First-principles data

PET-MAD-S 1.6 (machine-learned potential) predicts that a (100) slab of HfTiCu intermetallic (P4/nmm, tetragonal) (7.6 Å thin film) has a surface energy per unit area of 2.3 J/m².
HSE predicts that the (110) surface of Ag2CdSiS2Se2 (Fmm2) (8.5 Å film) has a surface energy per unit area of 0.6 J/m².
HISS gives a (101) slab of Pd2Al intermetallic (I4/mmm, tetragonal) (14.1 Å thin film) a vacuum work function of 4.3 eV.
BEEF-vdW predicts that Ta2Mn3Ni intermetallic (R-3m, rhombohedral) has an average DOS within approximately ±0.4 eV of the Fermi level of 0.989 states/eV per atom.
GGA-PBEsol gives ScRhPtZn (F-43m) an atomic volume of 15 Å³ per atom.
vdW-DF2 predicts that a neutral vacancy on the Mo sublattice in ScMo2Fe9 intermetallic (R-3m, rhombohedral) (36 atoms/cell) has an average DOS within approximately ±0.4 eV of the Fermi level of 1.294 states/eV per atom, a spin polarisation of the electronic states near the Fermi level of -1.77 %, a net μ_spin per cell of 29.2 Bohr magnetons and a maximum local spin moment of 1.613 Bohr magnetons.
r²SCAN gives Ta2MoMn intermetallic (P4/mmm, tetragonal) a lattice parameter a of 3.137 Å and a lattice parameter c of 6.282 Å.
vdW-DF-C09 predicts that a neutral O interstitial in La2YPt2 (P4/mbm) (30-atom cell, from the pure elements) (remark: doubtful: it includes the strain energy of another functional's geometry) has a ΔE_f of -6.1 eV.
r²SCAN gives Cd2Hg4SeS5 (P1, triclinic) an average nearest-neighbor distance around S (CN = 4) of 2.567 Å.
HSEsol predicts that a (10-10) slab of BaPdAg2In4 intermetallic (R-3m, rhombohedral) (6.7 Å thin film) has a vacuum work function of 3.7 eV.
GGA-PBEsol gives an As substitutional on Te (site 1 of 3) in MgTe (magnesium telluride) (R3m, rhombohedral) (1 out of 21) (remark: doubtful) a substitution energy E_sub of 2.1 eV.
r²SCAN+SOC gives TaW3N4 (tantalum tungsten nitride) (C2, monoclinic) a computed energy gap of 0.0 eV.
GGA-PBEsol gives a (110)-oriented film of RbScO2 (rubidium scandium oxide) (approximately 10 Å thick, indexed in the ordered unit cell, with K on the outermost Rb sites) an ionization potential of 4.5 eV.
MGGAC predicts that a (110) slab of YTaO4 (yttrium tantalum oxide) (I4_1md, tetragonal) (4.9 Å thin film) has an ionization potential of 8.2 eV.
PET-OMat-S (machine-learned potential) gives a neutral vacancy on the Mo sublattice (site 3 of 3) in WMo3S2Se6 (Pm, monoclinic) (24-atom supercell, elemental reference states) (remark: doubtful: it includes the strain energy of another functional's geometry) a ΔE_f of 5.4 eV.
rev-vdW-DF2 gives a nanosheet of Hf2ZrNbS8 (hafnium zirconium niobium sulfide) (Pm, monoclinic) (layer number N = 1) (remark: doubtful: it includes the strain energy of another functional's geometry) an enthalpy of formation of -1.5 eV/atom.
r²SCAN gives a (101) slab of Fe6Co2N (iron cobalt nitride) (I4/mmm, tetragonal) (16.5 Å thin film) an average DOS within approximately ±0.2 eV of the Fermi level of 0.463 states/eV per atom, a spin polarisation of the electronic states near the Fermi level of -25.09 % and a maximum local spin moment of 2.958 Bohr magnetons.
GGA-PBEsol predicts that Na4Ag2ICl5 (C2/m) has an atomic volume of 23 Å³ per atom.
PET-OMAD-S (machine-learned potential) predicts that a (010) slab of In4AlP2As3 (Cm, monoclinic) (8.4 Å thin film) has a surface energy per unit area of 0.6 J/m².
LDA gives a (101) slab of Hf4NiAl intermetallic (P4/mcc, tetragonal) (6.1 Å thin film) a computed energy gap of 0.0 eV.
HSE gives the (100) surface of YTi2Rh2 (I4/mmm) (4.2 Å film) (remark: doubtful: it includes the strain energy of another functional's geometry) a surface energy per unit area of 1.7 J/m².
M11-L predicts that a neutral P interstitial in Hf4Bi2AsP (P-3m1, trigonal) (32 atoms/cell) has an average DOS within approximately ±0.4 eV of the Fermi level of 0.375 states/eV per atom.
GGA-PBEsol gives a (010) slab of Zr6IrCu5 intermetallic (Cmmm, orthorhombic) (20.4 Å thin film) a vacuum work function of 3.8 eV.
HISS predicts that Mg3LaAl8 intermetallic (P3m1, trigonal) has a bulk modulus B_0 of 67 GPa.
GGA-PBEsol predicts that VPt4Pd2 intermetallic (C2/m, monoclinic) has an enthalpy of formation of -0.3 eV/atom.
GGA-PBEsol gives a (110) slab of AgSn4Sb5 (silver tin antimonide) (I4/mmm, tetragonal) (12.0 Å thin film) a vacuum work function of 4.5 eV.
HSE06+D3(BJ) predicts that Cl substituting for Se in HfSnS3Se (P-1) (1 in 4) has a computed maximum gap around the Fermi energy of 1.422 eV and a computed HOMO-LUMO gap of 0.000 eV.
GGA-PBEsol gives a Co substitutional on Ru in La4RuZn2 intermetallic (C2/m, monoclinic) (1 out of 4) a substitution energy E_sub of 0.6 eV.
MS0 predicts that the (100) surface of Nb2Co2In (P4/mbm) (7.0 Å film) has a vacuum work function of 4.0 eV.
GGA-PBEsol gives Co substituting for Fe in YFe2Ge2 (I4/mmm) (1 in 10) a substitution energy E_sub of -0.5 eV.
r²SCAN gives a neutral vacancy on the Hf sublattice in a sheet of HfSeHBr (36 atoms/cell) (remark: doubtful) an EA of 5.9 eV.
TM gives FeAl5 intermetallic (I4/mcm, tetragonal) an average DOS within approximately ±0.4 eV of the Fermi level of 0.607 states/eV per atom.